Computed values

Within SCAN, neutral V_W (next to 6 Se) in MoW₃SSe₇ [Cm, monoclinic] (24-atom cell, μ_i = μ_i(pure element)) (remark: doubtful: it includes the strain energy of another functional's geometry) is found to have a formation energy of 4.50 eV.